Computed values

When ScHf2AuN [P4/mmm] is calculated with DFT-r2SCAN, the volume per atom is 16.8 Å3/atom.
When La2CuZn3Ga4 [P-4m2] is calculated with DFT-r2SCAN (remark: metallic, and in good metals electrons carry most of the heat), the bulk/shear modulus ratio is 1.75, the longitudinal sound velocity is 4.54 km s⁻¹, the shear-wave speed cs is 2.58 km s⁻¹, the average elastic wave velocity vm is 2.87 km s⁻¹, the Debye temperature is 319 K and the minimum lattice thermal conductivity is 0.75 W/mK.
When C3H6N7NaO2 [C2/c] is calculated with DFT-HSE06, the calculated minimum direct band gap is 5.52 eV and the calculated band gap in the presence of spin-orbit coupling is 5.52 eV.
When RbZn4As3 [R-3m] is calculated with DFT-r2SCAN, the splitting of the top two valence bands is 0.00 eV.
When TlVO3 [Pbcm] is calculated with DFT-r2SCAN (remark: elastically unstable), the stiffness matrix element C11 is 36.5 GPa, the stiffness matrix element C12 is 31.3 GPa, the stiffness matrix element C13 is 29.0 GPa, the stiffness matrix element C22 is 46.8 GPa, the stiffness matrix element C23 is 21.5 GPa and the stiffness matrix element C33 is 76.8 GPa.
We ran DFT-r2SCAN on ScMg4Pt15 [P4/mmm] and found that its reflectance at 450 nm is 66 %, its reflectance at 550 nm is 65 %, its reflectance at 633 nm is 57 % and its reflectance at 650 nm is 58 %.
We ran DFT-r2SCAN on SrRhGa3 [P63/mmc] (remark: metallic, and in good metals electrons carry most of the heat) and found that its bulk/shear modulus ratio is 2.13, its longitudinal sound velocity is 4.29 km s⁻¹, its shear-wave speed cs is 2.30 km s⁻¹, its average elastic wave velocity vm is 2.57 km s⁻¹, its Debye temperature is 282 K and its minimum lattice thermal conductivity is 0.67 W/mK.
We ran DFT-r2SCAN on Mg2(Se2O5)(SeO3) [P-1] and found that its convex hull distance ΔE_hull is 48 meV/atom, its atomisation energy per atom is 4.11 eV/atom and its volumetric mass density is 4.04 g/cm^3.